Computed values

With MN15, we obtain for Te2SeSO8 (Cm) (-0.5% uniaxial strain along [010]) a theoretical band gap of 6.15 eV.
With r2SCAN meta-GGA, we obtain for W5Mn3 (I4/mmm) a theoretical band gap of 0.00 eV.